Simulation summary

HSE06 predicts that a Li(Ga)-Mg(Ga) pair in Ga1 N1 (charge -1, spin 1, about Cs symmetry, nucleus: Ga with 4 N at 1.92 to 1.96 Å, 1.92 Å from the atom with the most spin, mean of 2 alike) (remark: the isotropic part lacks core polarization) has a principal ⁶⁹Ga hyperfine value (smallest in size) of -50.8 MHz, a principal ⁶⁹Ga hyperfine value (middle in size) of -51.2 MHz and a principal ⁶⁹Ga hyperfine value (largest in size) of -52.8 MHz.
HSE06 gives Ca on Ga's site next to a vacancy of Ga in beta-Ga2O3 [C2/m] (charge -1, spin 1/2, on the Ga site with 4 O at a mean 1.84 Å and the Ga site with 6 O at a mean 2.00 Å, about C1 symmetry, nucleus: Ga with 4 O at 1.80 to 1.97 Å, 2.71 Å from the atom with the most spin) (remark: the isotropic part lacks core polarization) a principal ⁶⁹Ga hyperfine value (smallest in size) of -41.0 MHz, a principal ⁶⁹Ga hyperfine value (middle in size) of -42.8 MHz and a principal ⁶⁹Ga hyperfine value (largest in size) of -46.6 MHz.
HSE06 gives a N(As)-S(As) pair in As1 Ga1 (charge 0, spin 1/2, about Cs symmetry, nucleus: Ga with 1 S at 2.42 Å and 3 As at 2.44 to 2.45 Å, 4.46 Å from the atom with the most spin) (remark: this charge is never the stable one; probably depends on the cell's size; rough, as it's sensitive to the k-mesh; the isotropic part lacks core polarization) a principal ⁶⁹Ga hyperfine value (smallest in size) of 164 MHz, a principal ⁶⁹Ga hyperfine value (middle in size) of 166 MHz and a principal ⁶⁹Ga hyperfine value (largest in size) of 182 MHz.